Q: What does r²SCAN give for B2NAs (space group P-4m2, No. 115) (remark: without LO-TO splitting)?
A: The maximum zone-center phonon frequency (no LO-TO splitting) is 861 1/cm.

Task: estimate the PET-MAD-S 1.6 (machine-learned potential) result for W9Zr (space group P-6m2) (remark: without LO-TO splitting).
Answer: maximum zone-center phonon frequency (no LO-TO splitting) 210 1/cm

Q: What does RPBE give for TiN (space group Fm-3m) (on the lattice of HfN) (remark: without LO-TO splitting)?
A: The maximum zone-center phonon frequency (no LO-TO splitting) is 267 1/cm.

Task: estimate the PET-OMat-S (machine-learned potential) result for Hg4SnSe5 (space group I4/mmm, No. 139) (remark: without LO-TO splitting).
Answer: maximum zone-center phonon frequency (no LO-TO splitting) 133 1/cm